Calculated properties

DD-PBE0 on HSE06 geometries run on theta-Al2O3 (space group C2/m), F on O's site next to Hf on Al's site, charge -1, spin 1/2, on the O site with 3 Al at a mean 1.83 Å and the Al site with 6 O at a mean 1.93 Å, about C1 symmetry, nucleus: Al with 3 O at 1.80 to 1.89 Å, 2.8 Å from the atom with the most spin finished: quadrupole coupling eQVzz/h of ²⁷Al = -12.2 MHz, net spin on the atom (in its Voronoi cell) = 0.083 electrons
DFT-HSE06 run on AlN, N self-interstitial adjacent to a N self-interstitial (Nᵢ–Nᵢ), charge +1, spin 1/2, about C1 symmetry, nucleus: Al with 4 N at 1.87 to 1.88 Å, 2.66 Å from the atom with the most spin finished: quadrupole coupling eQVzz/h of ²⁷Al = 5.07 MHz, field-gradient asymmetry η = 0.85, net spin on the atom (in its Voronoi cell) = 0.006 electrons, net s spin on the atom (in its PAW sphere) = 0.002 electrons, net p spin on the atom (in its PAW sphere) = 0.003 electrons, net d spin on the atom (in its PAW sphere) = 0.002 electrons